Q: What does r2SCAN meta-GGA give for tetragonal Sb2O(SO4)2 (No. 92)?
A: The Fröhlich coupling constant α for holes is 7.46 and the ⟨ħω_LO⟩ is 42 meV.